crystal; space group; system; theory; average volume per atom [Å^3/atom]
triclinic Tl2GeSe3; P-1, #2; +1.5% biaxial strain parallel to (001); PBEsol; 28.7